DFT results

## monoclinic BaMgSO (space group P21/m), lattice fixed to that of BaMnSO
DFT-PBEsol results
average nearest-neighbor distance ⟨dNN⟩: 2.277 Å
⟨d⟩ from the Mg site to its 2 NNs: 1.932 Å

## monoclinic RhCu2Al2 (space group Cm), lattice fixed to that of AgCu2Al2
DFT-r2SCAN results
average nearest-neighbor distance ⟨dNN⟩: 2.535 Å
⟨d⟩ from the Rh site to its 12 NNs: 2.723 Å

## tetragonal CdMgSn (space group P4/nmm), lattice fixed to that of CdMnSn
r2SCAN+rVV10 results
average nearest-neighbor distance ⟨dNN⟩: 2.809 Å
⟨d⟩ from the Mg site to its 12 NNs: 2.986 Å

## rhombohedral InAl2B2As5 (space group R3m), shear strain of +2.25% between the [11-20] and [0001] directions
DFT-r2SCAN results
average nearest-neighbor distance ⟨dNN⟩: 2.259 Å
minimum first-shell distance around As: 2.074 Å
longest center-to-vertex distance in the As coordination polyhedron: 2.530 Å

## cubic Laves phase NbCo2, (001)-plane biaxial strain: +3%, cell clamped out of plane
DFT-r2SCAN results
average nearest-neighbor distance ⟨dNN⟩: 2.524 Å
minimum first-shell distance around Nb: 2.782 Å
longest center-to-vertex distance in the Nb coordination polyhedron: 2.948 Å

## tetragonal V2FePd5 (space group I4/mmm), lattice fixed to that of Co2FePd5
DFT-PBEsol results
average nearest-neighbor distance ⟨dNN⟩: 2.630 Å
⟨d⟩ from the V site to its 12 NNs: 2.637 Å

## tetragonal MgAgZn2 (space group P4/mmm), lattice fixed to that of MgPdZn2
DFT-r2SCAN results
average nearest-neighbor distance ⟨dNN⟩: 2.712 Å
⟨d⟩ from the Ag site to its 12 NNs: 2.766 Å

## rhombohedral OsAlCl6 (space group R-3m), lattice fixed to that of OsTlCl6
DFT-r2SCAN results
average nearest-neighbor distance ⟨dNN⟩: 2.273 Å
⟨d⟩ from the Al site to its 14 NNs: 3.647 Å